gas-phase reaction HfCl3(SMe) → HfCl3 + SMe by PBE0-D3(BJ) => interatomic distance from hafnium to the sulfur atom of the leaving ligand in the reactant 2.370 Å, Wiberg-Mayer bond order to the leaving group (total) 1.12, relaxed force constant (1/compliance constant) of the scissile bond 237 N/m, q_Bader(LG), reactant (LG = leaving group) -0.48 e, bond snapping energy (electronic, unrelaxed fragments) 402 kJ mol⁻¹
the gas-phase reaction HfCl3(SH) → HfCl3 + SH by PBE0-D3(BJ) => interatomic distance from hafnium to the sulfur atom of the leaving ligand in the reactant 2.399 Å, Wiberg-Mayer bond order to the leaving group (total) 1.12, relaxed force constant (1/compliance constant) of the scissile bond 216 N/m, q_Bader(LG), reactant (LG = leaving group) -0.52 e, bond snapping energy (electronic, unrelaxed fragments) 414 kJ mol⁻¹
the gas-phase reaction Hf(NMe2)3(StBu) → Hf(NMe2)3 + StBu by PBE0-D3(BJ) => interatomic distance from hafnium to the sulfur atom of the leaving ligand in the reactant 2.453 Å, Wiberg-Mayer bond order to the leaving group (total) 0.97, relaxed force constant (1/compliance constant) of the scissile bond 171 N/m, q_Bader(LG), reactant (LG = leaving group) -0.62 e, bond snapping energy (electronic, unrelaxed fragments) 420 kJ mol⁻¹
the gas-phase reaction HfCl4(SMe2) → HfCl4 + Me2S by PBE0-D3(BJ) => interatomic distance from hafnium to the sulfur atom of the leaving ligand in the reactant 2.782 Å, Wiberg-Mayer bond order to the leaving group (total) 0.37, relaxed force constant (1/compliance constant) of the scissile bond 59 N/m, q_Bader(LG), reactant (LG = leaving group) 0.10 e, bond snapping energy (electronic, unrelaxed fragments) 112 kJ mol⁻¹